the gas-phase dissociation Ge(SiMe3)Cl3⁺ → GeCl3⁺ + SiMe3 was studied in ωB97M-V//ωB97X-D3(BJ) (remark: not checked against measurements), where its 0 K dissociation energy equals 2.83 eV.
Si–N bond cleavage by aqueous H2PO4⁻ in the silicon nitride cluster model Si(NHSiH3)2F-NHSiH3 (3 further explicit waters, etchant at 1 mol/L, associative path) was studied in ωB97M-V/SMD//B3LYP-D4 (remark: this method missed its lab check), where its relative free energy of the product complex (PC) at 25 °C, with the sum of the isolated reactants set to zero equals -6.9 kJ mol⁻¹.
Within transition-state theory on optB88-vdW//r²SCAN+rVV10, the reaction triazole → C2H2N3* + H* (by C-H scission; triazole = 1,2,4-triazole) on clean Ru(0001) (1.01 nm² cell, gas at 10 Pa) (remark: r2SCAN+rVV10 missed its lab check on sticking probabilities; assumes that the H is carried off) is found to have a log10 of the net turnover frequency in s⁻¹ at 150 °C, neglecting competing reactions of 4.5, a log10 of the net turnover frequency in s⁻¹ at 250 °C, neglecting competing reactions of 4.4, a log10 of the net turnover frequency in s⁻¹ at 350 °C, neglecting competing reactions of 4.4 and a log10 of the net turnover frequency in s⁻¹ at 450 °C, neglecting competing reactions of 4.4.
An O atom (neighbours Ga at 1.89 Å (which has 4 O), Ga at 2.05 Å (5 O); H at 1.005 Å; 1.01 Å from the defect) at interstitial H (charge 0; as a hydroxyl; nearest metals Ga at 2.1 Å, Ga at 2.4 Å, Ga at 2.6 Å, Ga at 2.9 Å and Ga at 3.4 Å) in am-Ga2O3 was studied in LAK on r²SCAN geometries (remark: a learned potential made the glass; this form is never the stable one in HSE06), where its N_s↑ − N_s↓ in the atom's PAW sphere equals 0.010 electrons and its p component of the local spin magnetization in the PAW sphere equals 0.081 electrons.
The reaction As-Se + H2O → As-OH + H-Se of one molecule with one As-Se bond in As2Se3 in non-crystalline form (at one 2.5 Å bond picked as typical, with the attacked As bonded to 3 Se, and the leaving Se to 2 As at an angle of 88° to the bond, with the molecule beside it, before it reacts) was studied in r²SCAN+rVV10 (remark: a learned potential made the glass), where its partial charge of the attacked arsenic from Bader analysis equals 0.59 e, its QTAIM charge of the leaving Se atom equals -0.36 e, its atoms-in-molecules (AIM) net charge of the molecule's oxygen equals -1.28 e and its transferred-H Bader charge equals 0.61 e.
Al on Zn's site next to a vacancy of O in InGaZnO4 in P2/m (with its cations ordered, on the O site with 2 Ga + 2 Zn neighbours at a mean 2.03 Å, net spin 1 μB at charge +2 and 0 μB at charge +1, in a metastable form at charge +2) was studied in DD-r²SCAN + one-dimensional multiphonon theory with HSE06 coupling (remark: one charge is never the lowest (negative U); the pair isn't bound at some charges; depends on where the coupling is taken; such values missed their lab check badly, and real capture can be far faster), where its σ_p (direct multiphonon, 300 K, q = +1) equals 2e-20 cm².
the gas-phase oxidative addition Ru(dmbd)(CO)2 + Si2H6 → Ru(SiH3)2(dmbd)(CO)2 (dmbd: 2,3-dimethylbutadiene) was studied in ωB97X-D3(BJ), where its Δ‡S at 298 K and 1 bar (singlet PES, referenced to separated reactants) equals -185.7 J/(mol K) and its zero-point energy correction to the activation enthalpy from separated reactants (singlet pathway) equals 7.0 kJ mol⁻¹.
Within ωB97M-V//ωB97X-D3(BJ), the gas-phase dissociation SiF3⁻ → SiF2⁻ + F (remark: not checked against measurements) is found to have a 0 K dissociation energy of 6.62 eV.
Sn substituting for one Mo atom at a depth of 2.4 Å in Si-terminated Mo3Si(110) was studied in r²SCAN+rVV10 on rescaled rev-vdW-DF2 geometries (remark: the same calculation in rev-vdW-DF2 missed its lab check on pure metals; metastable, as a structure with a displaced host atom lies lower), where its energy change on replacing one molybdenum atom with tin (source: solid α-tin, sink: solid molybdenum) equals 2.92 eV and its seg. energy (ref. like site at depth 4.1 Å, negative favors this site) equals -0.03 eV.
the gas-phase dissociative electron attachment e⁻ + CoOBr → CoO⁻ + Br was studied in ωB97M-V//ωB97X-D3(BJ) (remark: not checked against measurements; a ground state's spin is unsure), where its thermochemical onset at 0 K equals 1.79 eV.
The reaction N-H* + PH2(tBu) → N-PH2* + isobutane (PH2(tBu) = (tert-butyl)phosphine) on amorphous Si3N4, surface groups: 4.3 NH2/nm² + 4.3 NH/nm² (1.16 nm² cell) was studied in optB88-vdW//r²SCAN+rVV10 (remark: r2SCAN+rVV10 missed its lab check on barriers; its edge-sharing tetrahedra may be unusually reactive; one patch of a glass that a learned potential made; the slab has a lower form), where its transition-state energy relative to the adsorbed state equals 2.59 eV and its transition-state energy relative to the separated reactants equals 1.96 eV.
Within ωB97X-D3(BJ), the transition state of the gas-phase ligand exchange Ni(CH2CHCH2)Cp + AlI3 → NiCpI + Al(CH2CHCH2)I2 (singlet path, step 1 of 2) (remark: spin-contaminated) is found to have an imaginary-mode wavenumber (magnitude) of 97 cm⁻¹, an additional inter-reactant Ni–Al bond distance of 2.80 angstrom, a Mayer bond index of the additional Ni–Al bond joining the two reactants of 0.17, an overall charge on the first reactant's atoms by Hirshfeld (stockholder) partitioning of 0.32 e and a magnitude of the net spin population on the first reactant's atoms of 0.00.
Within r²SCAN, TiP-type zirconium monoarsenide in P6_3/mmc (r2SCAN structure) is found to have a ρλ along the a axis at constant λ of 23.4 ×10⁻¹⁶ Ω m², a c-axis ρ₀λ figure of merit in the constant-mean-free-path approximation of 39.1 ×10⁻¹⁶ Ω m² and a ρ_0λ from the directionally averaged conductivity in the constant-mean-free-path approximation of 27.0 ×10⁻¹⁶ Ω m².
Within LAK on r²SCAN geometries, an In atom (bonded to 5 O; to 6 O without the defect; 2.66 Å from the defect) at an O vacancy (charge 0; the missing O was bonded to 2 In, 1 Ga and 1 Zn; nearest metals Ga at 1.6 Å, In at 1.8 Å, Zn at 2.3 Å, In at 2.7 Å and In at 3.5 Å) in amorphous 5:1:6 indium-gallium-zinc oxide (remark: such values missed their lab check, which had only other elements; a learned potential made the glass) is found to have a quadrupole coupling constant C_Q of ¹¹⁵In of -284 MHz.
Within r²SCAN+rVV10//rev-vdW-DF2, W(110) with adsorbed WF (remark: the same calculation in rev-vdW-DF2 missed its lab check) is found to have a formation energy relative to W(s), HF(g) and H2(g) of -0.63 eV.
Within HSE, Be_B in monoclinic Al7BN8 in Cm (an ordered alloy) (remark: not checked against measurements) is found to have a zero-phonon line for electron capture in charge state 0 of 4.29 eV, a relaxation energy E_rel (electron capture, initial charge 0) of 1.14 eV, a mean phonon energy E_ph for capture of an electron by the 0 charge state of 70 meV, a lower limit on the Huang–Rhys factor for electron capture by a center of charge 0 of 16.2, a classical activation energy for non-radiative electron capture by a centre of charge 0 of 2.19 eV and a peak emission energy E_em for electron capture at charge 0 (if radiative) of 3.15 eV.